Relaxed structures from a DFT study of the reaction O-H* + Ge(NMe2)4 → O-Ge(NMe2)3* + HNMe2 (first ligand exchange) on hydroxylated α-Al2O3(0001), with 15.3 bridging OH per nm²

They can include metastable forms, forms that only their symmetry keeps from distorting, and reference structures, such as a clean host or a free molecule. Many lattices were held, and may come from another functional. Learned potentials proposed many of the starting structures, and made any amorphous part.

A slab (49 Al, 8 C, 1 Ge, 45 H, 4 N and 84 O atoms), relaxed in r2SCAN+rVV10 with the first 35 atoms held:
191
Lattice="12.5758 0 0 -6.2879 10.891 0 0 0 27.5" pbc="T T F"
Al 0.001 0 6
Al 8.085 1.556 6
Al 3.594 3.112 6
Al -0.897 4.668 6
Al 7.187 6.224 6
Al 2.696 7.78 6
Al -1.796 9.335 6
O 11.002 0.59 6.137
O 1.299 1.069 6.137
O 3.871 1.453 6.137
O 6.511 2.146 6.137
O 9.383 2.625 6.137
O -0.621 3.009 6.137
O 2.019 3.702 6.137
O 4.892 4.181 6.137
O 7.464 4.565 6.137
O -2.472 5.258 6.137
O 0.401 5.737 6.137
O 2.972 6.121 6.137
O 5.612 6.814 6.137
O -4.091 7.293 6.137
O -1.519 7.677 6.137
O 1.121 8.369 6.137
O 3.994 8.848 6.137
O 6.565 9.233 6.137
O -3.37 9.925 6.137
O -0.498 10.404 6.137
O 2.074 10.788 6.137
Al 5.39 1.038 7.002
Al 0.899 2.594 7.002
Al 8.984 4.149 7.002
Al 4.492 5.705 7.002
Al 0.001 7.261 7.002
Al -4.49 8.817 7.002
Al 3.594 10.373 7.002
Al 2.696 0.518 7.277
Al 10.78 2.074 7.278
Al 6.289 3.63 7.279
Al 1.798 5.189 7.282
Al -2.693 6.742 7.278
Al 5.388 8.3 7.282
Al 0.9 9.854 7.28
O 4.278 0.063 8.277
O 6.789 0.56 8.275
O 9.599 0.934 8.277
O -0.213 1.623 8.276
O 2.298 2.114 8.272
O 5.107 2.488 8.277
O 7.867 3.181 8.281
O 10.378 3.672 8.273
O 0.618 4.045 8.277
O 3.376 4.737 8.286
O 5.887 5.227 8.278
O 8.698 5.6 8.277
O -1.109 6.286 8.277
O 1.405 6.781 8.285
O 4.201 7.151 8.293
O 6.968 7.848 8.277
O -3.093 8.338 8.271
O -0.276 8.708 8.278
O 2.478 9.404 8.281
O 4.991 9.895 8.275
O -4.772 10.268 8.275
Al 0.002 0.001 9.149
Al 3.593 3.109 9.144
Al -0.896 4.664 9.144
Al 7.182 6.226 9.14
Al -1.79 9.328 9.149
Al 8.088 1.554 9.152
Al 2.692 7.789 9.173
Al 5.394 1.028 9.605
Al 0.897 2.593 9.605
Al 8.979 4.152 9.604
Al 4.479 5.71 9.614
Al 0.01 7.259 9.611
Al -4.489 8.824 9.601
Al 3.591 10.376 9.611
O -0.632 3.234 10.439
O 8.302 7.188 10.448
O -1.527 7.888 10.44
O 6.571 9.47 10.449
O 8.361 0.126 10.46
O 11.191 0.488 10.459
O 1.12 0.965 10.461
O 3.873 1.663 10.455
O 6.696 2.036 10.459
O 9.189 2.526 10.462
O 2.211 3.575 10.46
O 4.703 4.074 10.465
O 7.458 4.798 10.466
O -2.287 5.146 10.461
O 0.227 5.639 10.479
O 2.963 6.322 10.525
O 5.794 6.71 10.467
O 1.324 8.235 10.481
O 3.805 8.743 10.459
O -3.178 9.804 10.461
O -0.678 10.289 10.456
Al 2.704 0.494 11.381
Al 10.776 2.081 11.376
Al 6.287 3.631 11.364
Al 1.797 5.151 11.433
Al -2.693 6.739 11.367
Al 5.397 8.342 11.378
Al 0.912 9.843 11.393
Al -0.009 0.045 11.721
Al 8.057 1.583 11.724
Al 3.566 3.077 11.702
Al -0.905 4.681 11.704
Al 7.178 6.27 11.694
Al -1.794 9.344 11.718
Al 2.705 7.768 11.769
O 5.126 2.665 12.545
O 0.625 4.198 12.528
H -0.584 6.874 12.524
O -0.256 8.885 12.517
O 6.933 0.451 12.593
H 4.853 0.56 12.642
O 9.601 1.124 12.56
O -0.415 1.571 12.613
O 2.453 1.966 12.61
H 0.322 2.21 12.625
O 7.643 3.126 12.617
O -2.046 3.571 12.596
H 8.405 3.733 12.645
O 3.178 4.582 12.637
H 3.998 5.088 12.567
O 5.996 5.172 12.604
O 8.698 5.775 12.571
O -1.303 6.222 12.609
O 4.275 7.47 12.617
O 6.791 7.79 12.598
O -2.93 8.214 12.597
H 7.538 8.413 12.63
O 2.295 9.322 12.614
O 5.137 9.827 12.576
H 3.064 9.921 12.63
O -4.761 10.426 12.556
O -2.211 10.863 12.62
O 1.646 6.664 12.803
H 4.698 6.645 12.867
H 7.269 0.124 13.432
H 2.859 1.675 13.432
H -1.649 3.267 13.418
H 6.389 4.872 13.431
H -2.53 7.949 13.43
H 0.009 8.683 13.444
H 5.415 9.447 13.413
H 9.774 1.348 13.475
H 5.32 2.841 13.465
H 0.752 4.428 13.486
H 8.82 6.119 13.457
H -4.597 10.679 13.465
H 4.258 5.56 14.475
Ge 1.519 6.654 14.567
H 11.271 0.642 14.824
H -1.271 5.2 14.777
N 0.436 8.11 15.032
N 0.8 4.988 15.067
H 5.126 6.947 15.142
H 2.068 9.428 15.057
H -1.426 7.141 15.151
H 6.769 9.834 15.179
H 0.469 10.187 15.25
H 2.732 4.199 15.346
C 4.313 6.234 15.328
H 4.347 9.137 15.322
H -0.748 3.647 15.443
C -0.574 4.733 15.474
H -1.446 8.875 15.511
C 1.089 9.319 15.521
H 9.686 0.379 15.618
H 1.406 3.069 15.619
N 3.038 6.89 15.565
C -0.874 7.945 15.639
C 10.767 0.253 15.727
C 1.731 4.108 15.766
N 4.783 9.75 16.009
C 6.213 9.516 16.082
H 4.59 5.623 16.2
H 6.416 8.455 16.244
H -0.796 5.064 16.501
H 11.085 0.866 16.579
H 1.206 9.337 16.614
H -0.832 7.731 16.72
H 1.776 4.296 16.85
H 6.626 10.073 16.93
C 2.783 7.107 16.984
H 1.733 7.357 17.159
H 3.395 7.935 17.366
H 3.008 6.206 17.576

A slab (49 Al, 8 C, 1 Ge, 45 H, 4 N and 84 O atoms), relaxed in r2SCAN+rVV10 with the first 35 atoms held:
191
Lattice="12.5758 0 0 -6.2879 10.891 0 0 0 27.5" pbc="T T F"
Al 0.001 0 6
Al 8.085 1.556 6
Al 3.594 3.112 6
Al -0.897 4.668 6
Al 7.187 6.224 6
Al 2.696 7.78 6
Al -1.796 9.335 6
O 11.002 0.59 6.137
O 1.299 1.069 6.137
O 3.871 1.453 6.137
O 6.511 2.146 6.137
O 9.383 2.625 6.137
O -0.621 3.009 6.137
O 2.019 3.702 6.137
O 4.892 4.181 6.137
O 7.464 4.565 6.137
O -2.472 5.258 6.137
O 0.401 5.737 6.137
O 2.972 6.121 6.137
O 5.612 6.814 6.137
O -4.091 7.293 6.137
O -1.519 7.677 6.137
O 1.121 8.369 6.137
O 3.994 8.848 6.137
O 6.565 9.233 6.137
O -3.37 9.925 6.137
O -0.498 10.404 6.137
O 2.074 10.789 6.137
Al 5.391 1.038 7.002
Al 0.899 2.594 7.002
Al 8.984 4.149 7.002
Al 4.492 5.705 7.002
Al 0.001 7.261 7.002
Al -4.491 8.817 7.002
Al 3.594 10.373 7.002
Al 2.696 0.518 7.279
Al 10.78 2.074 7.279
Al 6.289 3.631 7.279
Al 1.796 5.188 7.28
Al -2.694 6.743 7.279
Al 5.391 8.298 7.279
Al 0.897 9.855 7.279
O 4.272 0.071 8.281
O 6.786 0.561 8.275
O 9.601 0.932 8.276
O -0.212 1.619 8.279
O 2.295 2.117 8.282
O 5.103 2.49 8.278
O 7.872 3.177 8.278
O 10.385 3.668 8.276
O 0.615 4.043 8.281
O 3.374 4.737 8.281
O 5.889 5.227 8.276
O 8.703 5.598 8.276
O -1.113 6.29 8.278
O 1.397 6.783 8.277
O 4.207 7.153 8.278
O 6.972 7.843 8.281
O -3.092 8.337 8.278
O -0.286 8.712 8.276
O 2.48 9.403 8.276
O 4.993 9.892 8.273
O -4.773 10.265 8.28
Al 8.087 1.553 9.15
Al 3.592 3.117 9.149
Al 7.19 6.217 9.148
Al 2.692 7.782 9.149
Al 6.289 10.885 9.147
Al -0.896 4.669 9.15
Al -1.795 9.337 9.157
Al 5.384 1.045 9.608
Al 0.901 2.592 9.607
Al 8.986 4.144 9.605
Al 4.484 5.714 9.609
Al 0 7.265 9.606
Al -4.488 8.809 9.611
Al 3.591 10.369 9.603
O 8.362 0.133 10.449
O 3.815 8.736 10.449
O 11.19 0.465 10.461
O 1.111 0.958 10.471
O 3.86 1.691 10.469
O 6.696 2.043 10.457
O 9.202 2.517 10.466
O -0.619 3.207 10.466
O 2.194 3.602 10.478
O 4.706 4.08 10.454
O 7.468 4.787 10.453
O -2.278 5.127 10.462
O 0.207 5.633 10.469
O 2.959 6.356 10.465
O 5.799 6.693 10.471
O 8.309 7.18 10.466
O -1.513 7.893 10.466
O 1.301 8.274 10.456
O 6.563 9.441 10.463
O -3.181 9.803 10.467
O -0.694 10.306 10.456
Al 2.701 0.512 11.369
Al 10.782 2.045 11.386
Al 6.292 3.63 11.374
Al 1.786 5.23 11.412
Al -2.672 6.727 11.381
Al 5.383 8.27 11.407
Al 0.897 9.888 11.382
Al 8.068 1.583 11.723
Al 3.578 3.168 11.707
Al -0.907 4.626 11.715
Al 7.182 6.237 11.714
Al 2.688 7.823 11.708
Al -1.791 9.35 11.736
Al 6.262 10.859 11.711
O 4.053 0.008 12.606
O 6.909 0.482 12.563
H 4.82 0.608 12.638
O 9.605 1.085 12.561
O -0.433 1.472 12.65
O 2.395 2.063 12.618
O 5.098 2.671 12.566
O 7.665 3.104 12.623
O -2.023 3.508 12.612
H 8.414 3.727 12.638
O 0.638 4.329 12.629
O 3.172 4.693 12.606
O 6.058 5.102 12.595
H 3.902 5.337 12.643
O 8.726 5.752 12.556
O -1.325 6.145 12.628
O 1.479 6.765 12.596
O 4.197 7.325 12.581
O 6.778 7.753 12.627
O -2.904 8.204 12.619
H 7.528 8.373 12.636
O -0.248 9.01 12.63
O 2.292 9.356 12.577
O 5.123 9.754 12.585
H 3.041 9.978 12.605
O -4.755 10.437 12.553
H 0.407 1.947 12.669
H -0.472 6.603 12.654
H 1.083 3.499 12.838
H 0.173 8.156 12.795
H 7.122 0.128 13.429
H 2.789 1.764 13.445
H -1.62 3.255 13.447
H 6.468 4.791 13.406
H -2.489 7.939 13.445
H 9.755 1.344 13.471
H 5.272 2.938 13.469
H 8.917 5.995 13.462
H 1.746 6.559 13.516
H 4.272 7.571 13.52
H 5.403 9.491 13.465
H -4.558 10.606 13.474
H 1.942 9.593 14.735
H 6.136 6.569 14.754
H 1.26 4.641 14.924
H -0.251 6.469 14.877
H 4.678 5.621 15.038
H 6.21 8.858 15.138
H 0.271 8.101 15.329
C 5.314 6.405 15.458
N 1.729 6.582 15.546
H 2.868 10.872 15.534
C 0.34 7.046 15.599
N 4.556 7.651 15.573
H 2.826 4.783 15.728
C 1.793 5.131 15.746
C 2.047 10.144 15.674
H 1.127 10.726 15.848
C 5.422 8.778 15.901
H 4.848 9.708 15.914
H 5.728 6.052 16.416
Ge 2.956 7.571 16.516
H -0.124 6.913 16.59
H 1.343 4.813 16.7
N 2.295 9.251 16.784
H 5.939 8.684 16.871
C 2.562 9.938 18.027
H 3.438 10.609 17.964
N 3.235 6.733 18.124
H 5.286 7.156 18.241
H 1.183 6.348 18.346
H 1.7 10.558 18.311
H 2.741 9.224 18.833
C 4.446 6.914 18.892
C 2.087 6.427 18.953
H 4.699 5.989 19.431
H 2.229 5.468 19.471
H 4.361 7.717 19.646
H 1.905 7.194 19.726

A slab (49 Al, 8 C, 1 Ge, 45 H, 4 N and 84 O atoms), relaxed in r2SCAN+rVV10 with the first 35 atoms held:
191
Lattice="12.5758 0 0 -6.2879 10.891 0 0 0 27.5" pbc="T T F"
Al 0.001 0 6
Al 8.085 1.556 6
Al 3.594 3.112 6
Al -0.897 4.668 6
Al 7.187 6.224 6
Al 2.696 7.78 6
Al -1.796 9.335 6
O 11.002 0.59 6.137
O 1.299 1.069 6.137
O 3.871 1.453 6.137
O 6.511 2.146 6.137
O 9.383 2.625 6.137
O -0.621 3.009 6.137
O 2.019 3.702 6.137
O 4.892 4.181 6.137
O 7.464 4.565 6.137
O -2.472 5.258 6.137
O 0.401 5.737 6.137
O 2.972 6.121 6.137
O 5.612 6.814 6.137
O -4.091 7.293 6.137
O -1.519 7.677 6.137
O 1.121 8.369 6.137
O 3.994 8.848 6.137
O 6.565 9.233 6.137
O -3.37 9.925 6.137
O -0.498 10.404 6.137
O 2.074 10.789 6.137
Al 5.391 1.038 7.002
Al 0.899 2.594 7.002
Al 8.984 4.149 7.002
Al 4.492 5.705 7.002
Al 0.001 7.261 7.002
Al -4.491 8.817 7.002
Al 3.594 10.373 7.002
Al 2.696 0.518 7.279
Al 10.78 2.074 7.279
Al 6.289 3.631 7.278
Al 1.797 5.188 7.279
Al -2.693 6.743 7.28
Al 5.39 8.297 7.279
Al 0.898 9.855 7.279
O 4.273 0.071 8.282
O 6.786 0.561 8.275
O 9.602 0.932 8.275
O -0.212 1.619 8.279
O 2.295 2.116 8.281
O 5.104 2.489 8.277
O 7.872 3.177 8.278
O 10.385 3.668 8.277
O 0.615 4.042 8.28
O 3.374 4.737 8.28
O 5.889 5.227 8.275
O 8.704 5.598 8.277
O -1.113 6.29 8.278
O 1.396 6.783 8.276
O 4.207 7.153 8.278
O 6.973 7.843 8.281
O -3.091 8.338 8.279
O -0.286 8.712 8.276
O 2.48 9.403 8.275
O 4.993 9.892 8.273
O -4.772 10.266 8.281
Al 8.087 1.553 9.15
Al 3.593 3.117 9.147
Al -0.895 4.67 9.15
Al 7.19 6.217 9.149
Al 2.692 7.782 9.149
Al 6.29 10.884 9.148
Al -1.795 9.337 9.158
Al 5.385 1.044 9.609
Al 0.901 2.59 9.606
Al 8.987 4.144 9.605
Al 4.485 5.714 9.607
Al 0 7.266 9.606
Al -4.488 8.809 9.611
Al 3.59 10.368 9.603
O 8.362 0.133 10.447
O 3.814 8.736 10.447
O 11.191 0.464 10.462
O 1.111 0.958 10.472
O 3.861 1.69 10.469
O 6.696 2.043 10.458
O 9.203 2.517 10.466
O -0.618 3.207 10.466
O 2.195 3.601 10.476
O 4.708 4.081 10.452
O 7.47 4.787 10.453
O -2.278 5.127 10.464
O 0.206 5.633 10.467
O 2.96 6.356 10.461
O 5.8 6.693 10.469
O 8.31 7.18 10.466
O -1.513 7.892 10.467
O 1.3 8.271 10.459
O 6.563 9.441 10.464
O -3.18 9.803 10.468
O -0.693 10.305 10.459
Al 2.702 0.512 11.368
Al 10.783 2.044 11.385
Al 6.294 3.631 11.373
Al 1.787 5.23 11.404
Al -2.671 6.728 11.384
Al 5.381 8.268 11.407
Al 0.898 9.886 11.383
Al 8.068 1.583 11.723
Al 3.581 3.17 11.705
Al -0.907 4.628 11.715
Al 7.183 6.238 11.713
Al 2.688 7.821 11.711
Al -1.79 9.35 11.738
Al 6.262 10.857 11.713
O 4.054 0.008 12.607
O 6.912 0.482 12.565
H 4.824 0.606 12.642
O 9.607 1.084 12.56
O 2.394 2.067 12.618
O 5.099 2.672 12.566
O 7.667 3.105 12.623
O -2.022 3.507 12.613
H 8.417 3.726 12.639
O 0.641 4.324 12.624
O 3.175 4.696 12.598
O 6.06 5.103 12.595
H 3.901 5.345 12.634
O 8.725 5.755 12.561
O -1.322 6.145 12.631
O 1.484 6.757 12.603
O 4.197 7.325 12.576
O 6.779 7.753 12.628
O -2.903 8.204 12.622
H 7.528 8.375 12.635
O -0.248 9.011 12.635
O 2.293 9.358 12.572
O 5.125 9.751 12.589
H 3.042 9.979 12.584
O -4.754 10.439 12.553
O -0.434 1.468 12.653
H 0.408 1.938 12.682
H -0.47 6.604 12.663
H 1.081 3.483 12.795
H 0.178 8.163 12.817
H 7.142 0.116 13.423
H 2.789 1.769 13.445
H -1.619 3.249 13.447
H 6.479 4.789 13.402
H -2.485 7.937 13.446
H 9.761 1.337 13.471
H 5.276 2.942 13.467
H 8.9 6.02 13.464
H 1.768 6.504 13.505
H 4.264 7.576 13.52
H 5.411 9.474 13.463
H -4.555 10.605 13.474
H 1.442 4.372 14.813
H 6.157 6.626 14.774
H 2.682 9.736 14.844
H -0.16 6.089 14.928
H 4.714 5.639 14.997
H 6.182 8.896 15.238
H 0.991 9.937 15.285
C 5.297 6.456 15.431
H 0.285 7.721 15.448
N 4.491 7.682 15.466
H 3.01 4.524 15.603
N 1.83 6.282 15.553
C 1.963 4.829 15.66
C 0.417 6.658 15.667
C 2.023 9.976 15.679
C 5.325 8.795 15.921
H 4.759 9.728 15.924
H 8.502 0.119 16.006
H 5.662 6.157 16.429
Ge 2.952 7.417 16.505
H 1.524 4.434 16.592
H -0.005 6.448 16.664
N 2.212 9.056 16.781
H 5.744 8.642 16.929
H 0.205 9.168 17.479
C 1.244 9.24 17.844
H 3.107 4.769 17.901
N 3.338 6.837 18.213
H 1.363 10.235 18.296
H 4.7 5.229 18.531
C 3.622 5.461 18.563
H 1.384 8.489 18.624
H 3.852 8.793 18.792
H 5.127 7.591 19.098
C 4.036 7.759 19.092
H 3.28 5.257 19.589
H 3.684 7.634 20.127

A slab (49 Al, 8 C, 1 Ge, 45 H, 4 N and 84 O atoms), relaxed in r2SCAN+rVV10 with the first 35 atoms held:
191
Lattice="12.5758 0 0 -6.2879 10.891 0 0 0 27.5" pbc="T T F"
Al 0.001 0 6
Al 8.085 1.556 6
Al 3.594 3.112 6
Al -0.897 4.668 6
Al 7.187 6.224 6
Al 2.696 7.78 6
Al -1.796 9.335 6
O 11.002 0.59 6.137
O 1.299 1.069 6.137
O 3.871 1.453 6.137
O 6.511 2.146 6.137
O 9.383 2.625 6.137
O -0.621 3.009 6.137
O 2.019 3.702 6.137
O 4.892 4.181 6.137
O 7.464 4.565 6.137
O -2.472 5.258 6.137
O 0.401 5.737 6.137
O 2.972 6.121 6.137
O 5.612 6.814 6.137
O -4.091 7.293 6.137
O -1.519 7.677 6.137
O 1.121 8.369 6.137
O 3.994 8.848 6.137
O 6.565 9.233 6.137
O -3.37 9.925 6.137
O -0.498 10.404 6.137
O 2.074 10.789 6.137
Al 5.391 1.038 7.002
Al 0.899 2.594 7.002
Al 8.984 4.149 7.002
Al 4.492 5.705 7.002
Al 0.001 7.261 7.002
Al -4.491 8.817 7.002
Al 3.594 10.373 7.002
Al 2.695 0.519 7.28
Al 10.78 2.075 7.279
Al 6.288 3.631 7.279
Al 1.798 5.187 7.28
Al -2.694 6.743 7.279
Al 5.39 8.298 7.28
Al 0.899 9.854 7.279
O 4.275 0.067 8.28
O 6.787 0.559 8.276
O 9.599 0.932 8.276
O -0.215 1.623 8.28
O 2.296 2.115 8.278
O 5.107 2.487 8.278
O 7.87 3.178 8.278
O 10.382 3.671 8.277
O 0.617 4.043 8.278
O 3.377 4.733 8.279
O 5.889 5.227 8.277
O 8.7 5.6 8.277
O -1.114 6.29 8.28
O 1.397 6.782 8.276
O 4.208 7.154 8.278
O 6.969 7.846 8.281
O -3.094 8.338 8.277
O -0.284 8.711 8.276
O 2.479 9.401 8.278
O 4.991 9.894 8.277
O -4.775 10.267 8.28
Al 8.088 1.553 9.147
Al -0.895 4.666 9.149
Al 7.186 6.222 9.149
Al -1.796 9.333 9.148
Al 0 -0.001 9.153
Al 3.593 3.111 9.151
Al 2.695 7.778 9.152
Al 5.386 1.039 9.605
Al 0.897 2.595 9.609
Al 8.982 4.15 9.604
Al 4.486 5.707 9.61
Al 0 7.26 9.607
Al -4.499 8.819 9.61
Al 3.593 10.369 9.607
O 8.361 0.123 10.457
O 11.185 0.48 10.464
O 1.11 0.964 10.466
O 3.868 1.677 10.461
O 6.696 2.033 10.461
O 9.196 2.521 10.462
O -0.623 3.233 10.462
O 2.202 3.59 10.471
O 4.705 4.074 10.459
O 7.464 4.789 10.455
O -2.288 5.146 10.463
O 0.213 5.631 10.466
O 2.966 6.341 10.462
O 5.794 6.7 10.471
O 8.297 7.187 10.462
O -1.52 7.902 10.461
O 1.302 8.256 10.461
O 3.805 8.737 10.458
O 6.56 9.456 10.468
O -3.188 9.812 10.466
O -0.686 10.3 10.461
Al 2.694 0.518 11.385
Al 10.78 2.073 11.382
Al 6.29 3.628 11.373
Al 1.798 5.188 11.405
Al -2.694 6.742 11.379
Al 5.38 8.292 11.405
Al 0.901 9.85 11.376
Al 12.552 0.017 11.72
Al 8.062 1.575 11.712
Al 3.574 3.134 11.716
Al -0.921 4.688 11.712
Al 7.165 6.245 11.713
Al 2.676 7.786 11.719
Al -1.819 9.356 11.714
O 6.939 0.443 12.603
H 4.82 0.607 12.637
O 9.6 1.105 12.567
O -0.425 1.54 12.628
O 2.452 1.999 12.611
O 5.117 2.651 12.559
O 7.663 3.096 12.622
O -2.041 3.555 12.609
H 8.421 3.708 12.638
O 0.613 4.213 12.575
O 3.176 4.649 12.625
O 6.052 5.099 12.601
O 8.708 5.766 12.56
O -1.319 6.212 12.622
O 1.552 6.667 12.612
H -0.562 6.828 12.629
O 4.209 7.336 12.582
O 6.769 7.767 12.626
O -2.939 8.22 12.607
H 7.519 8.388 12.64
O -0.28 8.888 12.576
O 2.277 9.324 12.598
O 5.12 9.788 12.589
H 3.04 9.93 12.614
O -4.77 10.435 12.57
O -2.219 10.877 12.624
H 0.33 2.156 12.651
H 3.908 5.291 12.652
H 7.348 0.169 13.429
H 2.867 1.705 13.427
H -1.62 3.261 13.422
H 6.482 4.783 13.401
H -2.523 7.927 13.422
H 9.755 1.397 13.467
H 5.286 2.924 13.462
H 0.755 4.537 13.466
H 8.883 6.023 13.466
H 1.9 6.482 13.499
H 4.301 7.57 13.519
H -0.152 9.222 13.465
H 5.423 9.514 13.457
H -4.613 10.716 13.472
H 6.244 6.65 14.725
H 0.019 6.178 14.82
H 1.981 9.365 14.769
H 2.003 4.356 14.931
H 4.855 5.628 15.084
H 6.229 8.934 15.147
C 5.469 6.446 15.471
H 0.388 7.756 15.509
N 4.65 7.648 15.622
H 2.746 10.733 15.578
N 1.943 6.344 15.669
C 0.524 6.684 15.652
C 1.994 9.932 15.705
H 1.017 10.428 15.837
C 2.15 4.91 15.867
C 5.46 8.822 15.923
H 4.839 9.722 15.933
H 3.17 4.706 16.198
H 5.948 6.121 16.409
H 1.47 4.502 16.631
H 0.006 6.396 16.584
Ge 3.087 7.458 16.599
N 2.286 9.08 16.835
H 5.997 8.767 16.885
H 3.301 10.537 18.014
C 2.477 9.803 18.073
N 3.442 6.66 18.21
H 5.449 7.255 18.312
H 1.565 10.359 18.334
H 1.445 6.056 18.414
H 2.694 9.115 18.891
C 2.326 6.244 19.032
C 4.633 6.957 18.972
H 4.963 6.067 19.527
H 2.566 5.314 19.567
H 4.484 7.765 19.711
H 2.049 6.997 19.791

A slab (49 Al, 8 C, 1 Ge, 45 H, 4 N and 84 O atoms), relaxed in r2SCAN+rVV10 with the first 35 atoms held:
191
Lattice="12.5758 0 0 -6.2879 10.891 0 0 0 27.5" pbc="T T F"
Al 0.001 0 6
Al 8.085 1.556 6
Al 3.594 3.112 6
Al -0.897 4.668 6
Al 7.187 6.224 6
Al 2.696 7.78 6
Al -1.796 9.335 6
O 11.002 0.59 6.137
O 1.299 1.069 6.137
O 3.871 1.453 6.137
O 6.511 2.146 6.137
O 9.383 2.625 6.137
O -0.621 3.009 6.137
O 2.019 3.702 6.137
O 4.892 4.181 6.137
O 7.464 4.565 6.137
O -2.472 5.258 6.137
O 0.401 5.737 6.137
O 2.972 6.121 6.137
O 5.612 6.814 6.137
O -4.091 7.293 6.137
O -1.519 7.677 6.137
O 1.121 8.369 6.137
O 3.994 8.848 6.137
O 6.565 9.233 6.137
O -3.37 9.925 6.137
O -0.498 10.404 6.137
O 2.074 10.788 6.137
Al 5.39 1.038 7.002
Al 0.899 2.594 7.002
Al 8.984 4.149 7.002
Al 4.492 5.705 7.002
Al 0.001 7.261 7.002
Al -4.49 8.817 7.002
Al 3.594 10.373 7.002
Al 2.696 0.519 7.278
Al 10.78 2.075 7.279
Al 6.289 3.631 7.278
Al 1.797 5.187 7.281
Al -2.693 6.742 7.28
Al 5.39 8.298 7.279
Al 0.899 9.854 7.279
O 4.276 0.067 8.278
O 6.788 0.559 8.276
O 9.599 0.931 8.277
O -0.216 1.622 8.279
O 2.296 2.115 8.277
O 5.107 2.488 8.277
O 7.869 3.178 8.278
O 10.381 3.672 8.278
O 0.616 4.044 8.278
O 3.377 4.734 8.279
O 5.889 5.226 8.276
O 8.701 5.599 8.279
O -1.114 6.29 8.281
O 1.397 6.782 8.278
O 4.208 7.155 8.279
O 6.971 7.846 8.28
O -3.093 8.338 8.277
O -0.282 8.711 8.277
O 2.48 9.401 8.28
O 4.991 9.893 8.277
O -4.773 10.267 8.278
Al 0.002 -0.001 9.149
Al 8.087 1.555 9.147
Al 3.593 3.112 9.149
Al 7.186 6.222 9.149
Al -1.793 9.334 9.147
Al -0.895 4.667 9.155
Al 2.695 7.776 9.154
Al 5.388 1.039 9.605
Al 0.898 2.597 9.609
Al 8.983 4.152 9.606
Al 4.484 5.707 9.61
Al 0 7.259 9.611
Al -4.493 8.817 9.607
Al 3.59 10.369 9.607
O 8.361 0.122 10.46
O 11.186 0.475 10.465
O 1.111 0.964 10.462
O 3.869 1.677 10.458
O 6.697 2.033 10.463
O 9.196 2.52 10.459
O -0.621 3.232 10.461
O 2.202 3.589 10.47
O 4.707 4.075 10.459
O 7.464 4.788 10.46
O -2.286 5.142 10.47
O 0.212 5.63 10.469
O 2.963 6.343 10.461
O 5.801 6.699 10.461
O 8.3 7.187 10.464
O -1.52 7.902 10.46
O 1.304 8.26 10.466
O 3.806 8.741 10.464
O 6.565 9.456 10.461
O -3.186 9.814 10.463
O -0.685 10.301 10.46
Al 2.695 0.519 11.38
Al 10.78 2.073 11.372
Al 6.29 3.629 11.378
Al 1.791 5.186 11.418
Al -2.691 6.739 11.382
Al 5.392 8.295 11.381
Al 0.9 9.851 11.382
Al 12.554 0.017 11.717
Al 8.064 1.576 11.713
Al 3.574 3.132 11.712
Al -0.912 4.686 11.727
Al 7.167 6.242 11.716
Al 2.673 7.79 11.724
Al -1.822 9.356 11.71
O 4.227 7.311 12.541
O 6.945 0.442 12.61
H 4.823 0.604 12.636
O 9.606 1.102 12.565
O -0.418 1.546 12.616
O 2.456 1.999 12.609
H 0.336 2.166 12.615
O 5.118 2.652 12.556
O 7.663 3.096 12.624
O -2.042 3.546 12.609
H 8.418 3.711 12.646
O 0.617 4.226 12.592
O 3.179 4.652 12.613
O 6.047 5.106 12.609
H 3.918 5.286 12.629
O 8.708 5.766 12.566
O -1.321 6.214 12.627
O 1.55 6.673 12.608
H -0.554 6.815 12.642
O 6.766 7.763 12.626
O -2.942 8.222 12.606
H 7.522 8.377 12.647
O -0.285 8.894 12.571
O 2.281 9.324 12.622
O 5.144 9.775 12.608
H 3.039 9.936 12.634
O -4.767 10.438 12.565
O -2.219 10.878 12.623
H 7.369 0.156 13.425
H 2.874 1.697 13.421
H -1.609 3.225 13.406
H 6.465 4.803 13.42
H -2.524 7.929 13.421
H 5.548 9.47 13.426
H 9.757 1.405 13.461
H 5.301 2.898 13.463
H 0.763 4.48 13.518
H 8.867 6.05 13.467
H 1.857 6.469 13.506
H 4.417 7.474 13.465
H -0.174 9.233 13.46
H -4.603 10.713 13.467
H 3.601 4.127 14.719
H 0.272 2.532 14.792
H 1.388 8.689 14.751
H -1.326 4.62 14.887
H 0.2 7.432 15.101
H 3.636 8.38 15.073
H 1.866 2.712 15.534
H 5.06 4.759 15.491
C 1.09 7.935 15.49
C 0.812 2.974 15.638
C 4.191 4.091 15.639
N 0.643 4.424 15.638
N 2.187 6.982 15.625
H 4.588 3.07 15.77
C -0.762 4.791 15.812
H 4.274 6.925 15.885
C 3.455 7.651 15.875
H -0.862 5.849 16.058
H 0.827 8.443 16.433
H 0.432 2.504 16.561
H -1.239 4.217 16.623
Ge 1.863 5.435 16.585
N 3.398 4.472 16.787
H 3.49 8.214 16.823
H 4.97 5.333 17.94
C 4.16 4.585 18.01
N 1.12 5.852 18.208
H 4.627 3.622 18.259
H 1.939 7.778 18.314
H 0.3 3.933 18.407
H 3.511 4.866 18.842
C 0.602 4.779 19.029
C 1.563 6.995 18.974
H 0.725 7.417 19.548
H -0.281 5.115 19.591
H 2.361 6.749 19.697
H 1.338 4.408 19.765
